Q: What does HSE06 ΔSCF on r2SCAN+rVV10 geometries give for a surface Ga atom (bonded to 4 O, and to O of the adsorbate; 2.7 Å below the adsorbate-free surface's top heavy atom) beside the adsorbed product of the step O-MoO2Cl* + H2O → O-MoO2(OH)* + HCl (earlier: MoO2Cl2 binds at O-H and loses Cl as HCl) on amorphous InGaZnO4 bearing 6.9 OH groups per square nanometer (coverage = 0.86/nm2) (remark: its lab check passed, but had no case like this; one small patch, and a learned potential made the glass; the surface is metastable, as it has a lower form; its calibration, in a metal, may not carry over; the product may have lower forms)?
A: The binding energy E_b of the gallium 2p3/2 level with respect to the vacuum level of the surface without adsorbates (calibrated to one measured line) is 1122.28 eV.

Task: estimate the transition-state theory on HSE06-D3(BJ)//r2SCAN+rVV10 result for tris(acetylacetonato)ruthenium adsorbed on a full inhibitor layer of acetic acid (bound by AcOH + OH* → C2H3O2* + H2O; 3.4 per nm²), less one molecule per cell, on amorphous SiO2 surface bearing 4.1 OH groups per nm² (1.45 nm² slab cell, gas phase at 10 Pa) (remark: not checked against measurements; crowded by its periodic images; one patch of a glass that a learned potential made; the slab has a lower form; with estimated vibrations).
Answer: log10 of the equilibrium fractional coverage of the molecular (non-dissociated) precursor state at 250 °C, ignoring its reactions -4.9